Compound, Symmetry, Case, Method, Result
Ga2N, #141, -, DFT-PBEsol, lowest zone-center optical phonon frequency (negative if imaginary) -208.5 cm-1
Se4O9, R-3, "-3% biaxial strain in the (0001) plane, other dimensions held", rVV10, lowest zone-center optical phonon frequency (negative if imaginary) 72.48 cm-1
ScRh2Cu, #123, -, PET-OMat-S (machine-learned potential), lowest zone-center optical phonon frequency (negative if imaginary) 116.8 cm-1
beta-MoSi2, -, -, BEEF-vdW, lowest zone-center optical phonon frequency (negative if imaginary) 191.5 cm-1
Co3Cu, #139, -, EAM (force field), lowest zone-center optical phonon frequency (negative if imaginary) 195.4 cm-1
Ba4MgCd, P4/mmm, -, DFT (r2SCAN), lowest zone-center optical phonon frequency (negative if imaginary) 24.08 cm-1
TiW3CN3, Amm2, -, MACE-MPA-0 (machine-learned potential), lowest zone-center optical phonon frequency (negative if imaginary) 123.0 cm-1
Pb2CaMoO6, #12, -, DFT-PBEsol, lowest zone-center optical phonon frequency (negative if imaginary) -26.45 cm-1; average ε_∞ 7.210; directionally averaged long-wavelength refractive index 2.685
ZnGdPtGe2, #119, -, DFT-PBEsol, lowest zone-center optical phonon frequency (negative if imaginary) 20.16 cm-1
LuInF4, C2/c, -, DFT (r2SCAN), lowest zone-center optical phonon frequency (negative if imaginary) 35.82 cm-1; average ε_∞ 2.922; directionally averaged long-wavelength refractive index 1.709
CsBi2F7, #65, +1.5% [001] uniaxial strain, PET-MAD-S 1.6 (machine-learned potential), lowest zone-center optical phonon frequency (negative if imaginary) -51.11 cm-1
Ta2CrCu, #225, -, DFT-PBEsol, lowest zone-center optical phonon frequency (negative if imaginary) 145.2 cm-1